Simulation summary

Li12Te5I2 (R-3m) / r²SCAN+rVV10 / magnetic moment: 0.0 μB per atom